DFT results

Formula; Symmetry; Method; Electrons per atom (filled shells, Al 3p); Band centre from the Fermi level (filled shells, Al 3p) [eV]
tetragonal LaMgAg2Al; I-4m2; r2SCAN; 2.8; -2.30